Simulation summary

vdW-DF2 gives atomic F adsorbed on TiN(111), with a full layer of NH in the places of the next N (coverage 1.08 per nm²) (remark: an idealized termination; a bond of the surface opens) a d_min(F_ads-Ti_surf) of 1.82 angstrom.